DFT results

LiMoOsIr (space group F4̄3m, No. 216)
functional: r2SCAN+rVV10
bulk modulus: 268 GPa

Cs₂HgZn₂GeTe₆ (110) surface (space group C2/c, No. 15)
functional: r2SCAN
surface formation energy: 0.22 J/m²

Ta2PtC (space group P63/mmc)
functional: r2SCAN
net magnetic moment μ: 0.00 Bohr magnetons per atom

SnBi₂Sb₂ (space group P3̄m1, No. 164)
functional: r2SCAN
modulus of rigidity (G): 14 GPa
E-modulus: 36 GPa